Simulation summary

Sc₂InS (R-3m, rhombohedral)
functional: isotropic Eliashberg theory in r2SCAN
r2SCAN superconducting transition temperature from isotropic Eliashberg theory including any spin-orbit correction: 0.0 K

arsenic(V) sulfide (P2₁/c, monoclinic), (100) face
functional: r2SCAN+rVV10
surface energy γ: 0.1 J/m2

Zr₄AlGe (I422, tetragonal)
functional: r²SCAN
modulus of rigidity: 74 GPa
elastic modulus (E): 183 GPa

strontium pyrotantalate (Cmcm, orthorhombic)
functional: HSE
calculated min. direct gap: 4.50 eV
ρ: 6.99 g cm⁻³
decomposition energy ΔEd (compound minus competing phases): -21 meV per atom
expt.: band gap 4.5 eV

Nd₂RhAg (P2₁/m, monoclinic)
functional: r²SCAN
ΔEf: -0.5 eV per atom

Y₃Ga₃Al₂SnO₁₄ (P321, trigonal)
functional: DD-RSH-CAM with spin-orbit coupling
calculated bandgap difference (lowest direct − fundamental, DD-RSH-CAM): 0.12 eV

chalcopyrite-type zinc tin antimonide
functional: r²SCAN
cell volume per atom: 32 Å3/atom

KVO₂(SO₄) (P2₁/c, monoclinic), gap: own, wavelength: 201, period: 104, width: 31, height: 156
functional: Meep, on r2SCAN+U
WGP extinction ratio at 201 nm: 12.8 dB
transmission of the wire grid at 201 nm: 39 %

MgZn3Se4 (P-43m)
functional: r2SCAN+rVV10
max. principal κL (300 K, BTE, r2SCAN): 13.13 W/mK

MgCrV(PO4)2(OH)2 (P-1)
functional: r2SCAN+U
net magnetization: 0.0 μB per atom

CsSn₆Te₈ (P-3, trigonal)
functional: r2SCAN+rVV10
cell volume per atom: 35 Å3/atom

Al5Sb3Te3 (Pmm2)
functional: r2SCAN+rVV10
K0: 41 GPa

Na₂Gd₂Ti₃O₁₀ (I4/mmm, tetragonal)
functional: r2SCAN+U
lowest zone-center optical phonon frequency: -104 1/cm

Sm₂InTe (P4/mmm, tetragonal)
functional: r²SCAN
ρ: 7.89 g cm⁻³
decomposition energy ΔEd (compound minus competing phases): 216 meV per atom
total DOS at the Fermi energy: 0.66 per eV per atom

double perovskite barium zinc tungstate
functional: r²SCAN
calculated Kane energy EP of the lowest direct interband transition: 0.00 eV

Ba₂VO₄ (P2₁/c, monoclinic)
functional: r2SCAN+U
ρ: 5.33 g cm⁻³
decomposition energy ΔEd (compound minus competing phases): -8 meV per atom

La2GaN3 (C2/c)
functional: r²SCAN
effective hole mass mh* along the direction of largest mass: 3.07 m_0
energy separation to the next band at the valence band maximum: 0.13 eV
minimum energy spacing between the highest and second-highest valence bands near the band edge: 0.03 eV
energy separation between the VBM and the opposite-spin valence band edge: 0.00 eV

La₃GaO₆ (Cmc2₁, orthorhombic), temperature: 900, carriers: electrons, doping: 19
functional: AMSET, without screening, in r2SCAN with spin-orbit coupling
AMSET-calculated electron mobility μe at 900 K: 2 cm2/V·s
AMSET-predicted Seebeck coefficient α at 900 K for 10¹⁹ cm⁻³ electron doping: -373 μV K⁻¹
AMSET power factor at 900 K and optimal electron doping: 0.7 μW/(cm K²)

ordered W₀.₈₇₅Mo₀.₁₂₅Se₂ (P-6m2, hexagonal)
functional: Boltzmann equation in r2SCAN+rVV10
⟨Γ/ω⟩ (phonon BTE, r2SCAN, 300 K): 0.20 %
average κL at 300 K (BTE, r2SCAN): 32.38 W/mK

Pb₂Bi₂Se₅ (P-3m1, trigonal)
functional: HSE
remark: without spin-orbit coupling
calculated band gap Eg: 0.7 eV

CaGdHg₂ (Fm-3m, cubic)
functional: r²SCAN
calculated band gap Eg: 0.0 eV

Hf₂TiO₆ (Pbcn, orthorhombic)
functional: r²SCAN
cell volume per atom: 11 Å3/atom

ErNiAl4 (Cmcm), (150) surface, no spin
functional: r²SCAN
surface energy γ: 1.6 J/m2

YPoSe (Cmcm, orthorhombic)
functional: r2SCAN+rVV10
ΔEf: -1.5 eV per atom